Computed values

According to SevenNet-0 (machine-learned potential), B2NP in R3m (+2% biaxial strain in the (0001) plane) has a lowest optical-branch frequency at the BZ center (negative for an imaginary mode) of 266.2 cm⁻¹.

According to SevenNet-l3i5 (machine-learned potential), CuCdZn4O6 in Cm has a lowest optical-branch frequency at the BZ center (negative for an imaginary mode) of 55.87 cm⁻¹.

At the SevenNet-0 (machine-learned potential) level, rock-salt ScSb (-1% uniaxial strain along [001]) shows a lowest optical-branch frequency at the BZ center (negative for an imaginary mode) of 133.3 cm⁻¹.

When unstrained HfO2 (phase not stated) is measured, the electronic permittivity is 4 (refractive index squared). At the DFT (PBEsol) level, HfO2 in P4_2/nmc (-1.5% biaxial strain in the (001) plane) shows a lowest optical-branch frequency at the BZ center (negative for an imaginary mode) of 111.6 cm⁻¹ and an average high-frequency dielectric constant of 5.128.

According to DFT (PBEsol), NaAgCl2 in P4/mmm (+2.4% biaxial strain in the (110) plane) has a lowest optical-branch frequency at the BZ center (negative for an imaginary mode) of 45.30 cm⁻¹, an average high-frequency dielectric constant of 3.932 and a mean long-wavelength refractive index of 1.983.

According to EAM (force field), Fe2Co5Pd3 in P3m1 has a lowest optical-branch frequency at the BZ center (negative for an imaginary mode) of 35.38 cm⁻¹.

At the PET-OMAD-S (machine-learned potential) level, ordered W0.5Mo0.5O3 in P4/mmm shows a lowest optical-branch frequency at the BZ center (negative for an imaginary mode) of -289.7 cm⁻¹.

According to GFN1-xTB (tight binding), a sheet of PtSSe (+0.8% biaxial strain in its plane) has a lowest optical-branch frequency at the BZ center (negative for an imaginary mode) of 173.3 cm⁻¹.